First-principles data

compound  space group  system  functional  remark  isotropic hyperfine parameter a(⁶⁹Ga) [MHz]  dipolar hyperfine coupling T(⁶⁹Ga) (A∥ = A$_{iso}$ + 2T) [MHz]
HfZrO4  Pc  Ga on Hf's site next to Sc on Hf's site, polar orthorhombic phase, Hf and Zr in alternate (001) planes, charge -1, spin 1/2, about C1 symmetry, nucleus: Ga with 6 O at 1.98 to 2.06 Å, part of the defect, 2.0 Å from the atom with the most spin  r²SCAN on HSE06 geometries  this charge is never the stable one; the isotropic part lacks core polarization; in a test radical the isotropic part was over 25% off the all-electron value  -93.9  0.91
monoclinic Ga$_{2}$O$_{3}$  -  magnesium incorporated on the gallium sublattice next to zinc incorporated on the gallium sublattice, charge -1, spin 1/2, on the Ga site with 4 O at a mean 1.84 Å and the Ga site with 6 O at a mean 2.00 Å, about C1 symmetry, nucleus: Ga with 4 O at 1.81 to 1.88 Å, 1.88 Å from the atom with the most spin  r²SCAN on HSE06 geometries  the isotropic part lacks core polarization; in a test radical the isotropic part was over 25% off the all-electron value  -77.7  -1.50
wurtzite GaN  -  lithium incorporated on the gallium sublattice next to tin incorporated on the gallium sublattice, charge 0, spin 1/2, about C1 symmetry, nucleus: Ga with 4 N at 1.92 to 1.95 Å, 1.95 Å from the atom with the most spin  PBEsol on HSE06 geometries  the isotropic part lacks core polarization  -68.8  2.49
InGaZnO$_{4}$ (indium gallium zinc oxide)  P2/m  iridium incorporated on the gallium sublattice, Ga and Zn ordered in rows, charge 0, spin 1, about Cs symmetry, nucleus: Ga with 5 O at 1.91 to 2.04 Å, 3.12 Å from the atom with the most spin  DD-PBE0 on HSE06 geometries  the isotropic part lacks core polarization  -14.4  0.37
cubic GaP  -  nitrogen incorporated on the phosphorus sublattice next to sulfur incorporated on the phosphorus sublattice, charge 0, spin 1/2, about Cs symmetry, nucleus: Ga with 1 N at 2.05 Å, 2 P at 2.43 to 2.44 Å and 1 S at 2.59 Å, with the most spin  HSE06  this charge is never the stable one; the isotropic part lacks core polarization  2219  17.5
diamond cubic Si  Fd$\bar{3}$m  substitutional gallium next to interstitial manganese, charge +1, spin 5/2, about C3v symmetry, nucleus: Ga with 4 Si at 2.33 to 2.49 Å and 1 Mn at 2.47 Å, part of the defect, 2.47 Å from the atom with the most spin  HSE06  the isotropic part lacks core polarization  -16.1  -2.93
zinc-blende GaAs  F-43m  Zr on Ga's site, charge 0, spin 1/2, about D2 symmetry, nucleus: Ga with 4 As at 2.44 to 2.45 Å, 8.04 Å from the atom with the most spin, mean of 4 alike  r²SCAN on HSE06 geometries  another electronic state than HSE06's; the isotropic part lacks core polarization; in a test radical the isotropic part was over 25% off the all-electron value  8.52  0.33
2H-AlN  -  gallium incorporated on the aluminum sublattice next to zinc incorporated on the aluminum sublattice, charge 0, spin 1/2, about Cs symmetry, nucleus: Ga with 4 N at 1.94 to 1.95 Å, part of the defect, 4.9 Å from the atom with the most spin  HSE06  the isotropic part lacks core polarization  -11.4  3.09